Calculated properties

[PBEsol] LuCuSn in P63mc, +1.6% biaxial strain in the (10-10) plane, other dimensions held: near-Fermi-level density of states (DOS, window half-width ≈ 0.2 eV) = 0.157 states/eV per atom, energy difference ΔE with respect to the unstrained lattice = 5.743 meV per atom, mean in-plane normal stress in the tension-positive convention = 3.072 GPa
[WC] hexagonal MgTl3 in P6_3/mmc, No. 194, uniaxial [11-20] strain of +3%: near-Fermi-level density of states (DOS, window half-width ≈ 0.2 eV) = 0.448 states/eV per atom
[PBEsol] orthorhombic SnAg6Sb in Pmm2, No. 25: near-Fermi-level density of states (DOS, window half-width ≈ 0.2 eV) = 0.235 states/eV per atom
[r2SCAN] orthorhombic NbZrHf2N4 in Pmm2, No. 25: near-Fermi-level density of states (DOS, window half-width ≈ 0.2 eV) = 0.317 states/eV per atom
[LDA] monoclinic Mo2W3Ta in Cm, No. 8, uniaxial [010] strain of -1%: near-Fermi-level density of states (DOS, window half-width ≈ 0.2 eV) = 0.421 states/eV per atom, energy difference ΔE with respect to the unstrained lattice = 1.753 meV per atom, applied uniaxial stress (σ > 0 for tension) = -3.535 GPa
[PBEsol] tetragonal NbMoN2 in P4/mmm, No. 123, fixed ZrNbN2 cell: near-Fermi-level density of states (DOS, window half-width ≈ 0.2 eV) = 0.694 states/eV per atom, mean carrier speed at the Fermi energy = 5.090 10⁵ m/s, highest spin magnetic moment among all atomic sites = 0.000 μ_B
[PBEsol] hexagonal CuTi in P-6m2, No. 187: near-Fermi-level density of states (DOS, window half-width ≈ 0.2 eV) = 1.177 states/eV per atom, mean carrier speed at the Fermi energy = 2.731 10⁵ m/s
[PBE] monoclinic ReTiSnTe6 in Cm, No. 8: near-Fermi-level density of states (DOS, window half-width ≈ 0.2 eV) = 0.457 states/eV per atom
[r2SCAN] C15 Pt2Ca in Fd-3m, No. 227: near-Fermi-level density of states (DOS, window half-width ≈ 0.2 eV) = 0.653 states/eV per atom, Voigt–Reuss–Hill shear modulus = 63.38 GPa, Young's modulus E in the Hill approximation = 166.4 GPa, C11 = 214.8 GPa, C12 = 115.1 GPa, C44 = 74.46 GPa
[r2SCAN] TiNbO4 in Cmmm: near-Fermi-level density of states (DOS, window half-width ≈ 0.2 eV) = 0.553 states/eV per atom
[LDA] Ta2Nb2Si3Ge in Pm: near-Fermi-level density of states (DOS, window half-width ≈ 0.2 eV) = 0.409 states/eV per atom
[GFN1-xTB (tight binding)] monoclinic TaSi3CGe3 in Cm, No. 8: near-Fermi-level density of states (DOS, window half-width ≈ 0.2 eV) = 0.748 states/eV per atom, Voigt–Reuss–Hill shear modulus = 20.46 GPa, Young's modulus E in the Hill approximation = 56.74 GPa
[WC] tetragonal NiRhRu in I4mm, No. 107: near-Fermi-level density of states (DOS, window half-width ≈ 0.2 eV) = 1.347 states/eV per atom, mean carrier speed at the Fermi energy = 3.470 10⁵ m/s
[PBE] Ni2In-type SnMn2: near-Fermi-level density of states (DOS, window half-width ≈ 0.2 eV) = 0.625 states/eV per atom, highest spin magnetic moment among all atomic sites = 3.027 μ_B
[PBE] hexagonal RuNbB in P-62m, No. 189, uniaxial [11-20] strain of +3%: near-Fermi-level density of states (DOS, window half-width ≈ 0.2 eV) = 0.668 states/eV per atom, applied uniaxial stress (σ > 0 for tension) = 9.207 GPa
[LDA] rhombohedral CoMnS2 in R-3m, No. 166, uniaxial [0001] strain of -1%: near-Fermi-level density of states (DOS, window half-width ≈ 0.2 eV) = 0.784 states/eV per atom, mean carrier speed at the Fermi energy = 2.994 10⁵ m/s, spin polarisation near the Fermi level = -43.52 %, highest spin magnetic moment among all atomic sites = 3.626 μ_B
[PBEsol] orthorhombic PtIrGe2 in Pmn2_1, No. 31, at 3 GPa: near-Fermi-level density of states (DOS, window half-width ≈ 0.2 eV) = 0.147 states/eV per atom
[PBEsol] rhombohedral Sb, under biaxial strain of +2.25% in the (0001) plane, other dimensions fixed (remark: doubtful): near-Fermi-level density of states (DOS, window half-width ≈ 0.2 eV) = 0.069 states/eV per atom
[optB88-vdW] Mn3Co3Ni2N2 in P-4m2: near-Fermi-level density of states (DOS, window half-width ≈ 0.2 eV) = 0.978 states/eV per atom, spin polarisation near the Fermi level = -4.67 %, highest spin magnetic moment among all atomic sites = 2.496 μ_B
[LDA] SnTiSe4, atomically thin sheet, isotropic in-plane strain of +4.8% (remark: doubtful): near-Fermi-level density of states (DOS, window half-width ≈ 0.2 eV) = 0.307 states/eV per atom
[LDA] Bi2Te3-type In2Te3, (0001)-plane biaxial strain: +1.2%: near-Fermi-level density of states (DOS, window half-width ≈ 0.2 eV) = 0.299 states/eV per atom
[PBEsol] rhombohedral Fe2PBr in R3m, No. 160: near-Fermi-level density of states (DOS, window half-width ≈ 0.2 eV) = 0.997 states/eV per atom, mean carrier speed at the Fermi energy = 1.403 10⁵ m/s, spin polarisation near the Fermi level = -70.47 %, highest spin magnetic moment among all atomic sites = 3.034 μ_B
[PBE] cuprostibite (Cu2Sb), (001)-plane biaxial strain: +0.75%: near-Fermi-level density of states (DOS, window half-width ≈ 0.2 eV) = 0.317 states/eV per atom, energy difference ΔE with respect to the unstrained lattice = 0.860 meV per atom, mean in-plane normal stress in the tension-positive convention = 0.955 GPa
[rev-vdW-DF2] trigonal AlB3N2As2 in P3m1, No. 156: near-Fermi-level density of states (DOS, window half-width ≈ 0.2 eV) = 0.174 states/eV per atom
[PBEsol] InAlAsSb in Pmm2, on the lattice of InAlPSb: near-Fermi-level density of states (DOS, window half-width ≈ 0.2 eV) = 0.375 states/eV per atom
[PBEsol] hexagonal Pd6Ge2Si in P-6, No. 174: near-Fermi-level density of states (DOS, window half-width ≈ 0.2 eV) = 0.210 states/eV per atom, Voigt–Reuss–Hill shear modulus = 47.38 GPa, Young's modulus E in the Hill approximation = 130.6 GPa, C11 = 243.0 GPa, C12 = 153.9 GPa, C13 = 166.4 GPa
[LDA] In2Al2N3P in Pmm2: near-Fermi-level density of states (DOS, window half-width ≈ 0.2 eV) = 0.077 states/eV per atom
[PBEsol] rock-salt TiN: near-Fermi-level density of states (DOS, window half-width ≈ 0.2 eV) = 0.401 states/eV per atom, mean carrier speed at the Fermi energy = 7.366 10⁵ m/s
[PBEsol] hexagonal La8Te in P-62m, No. 189, (11-20)-plane biaxial strain: +3%: near-Fermi-level density of states (DOS, window half-width ≈ 0.2 eV) = 1.519 states/eV per atom, energy difference ΔE with respect to the unstrained lattice = 8.817 meV per atom, mean in-plane normal stress in the tension-positive convention = 1.373 GPa
[LDA] monoclinic PdTi3Si4 in Pm, No. 6: near-Fermi-level density of states (DOS, window half-width ≈ 0.2 eV) = 0.682 states/eV per atom
[LDA] rhombohedral CSi3 in R-3m, No. 166: near-Fermi-level density of states (DOS, window half-width ≈ 0.2 eV) = 0.390 states/eV per atom, mean carrier speed at the Fermi energy = 6.953 10⁵ m/s
[r2SCAN] Mg2CuZnO4 in P4/mmm, on the lattice of Mg2CdZnO4: near-Fermi-level density of states (DOS, window half-width ≈ 0.2 eV) = 0.151 states/eV per atom